| compound | space group | theory | remark | mixing enthalpy with respect to P3m1 MnSeF and P3m1 FeSeF [meV per atom] |
|---|---|---|---|---|
| Mn3FeSe4F4 | P3m1 | SevenNet-l3i5 (machine-learned potential) | doubtful: it includes the strain energy of another functional's geometry | -4.340 |